Simulation summary

Compound  Symmetry  Functional  Remark  Mixing enthalpy with respect to Fm-3m RbCl and Fm-3m RbI [meV atom⁻¹]
ordered RbI0.75Cl0.25  Pm-3m  PBEsol0  doubtful: it includes the strain energy of another functional's geometry  32.48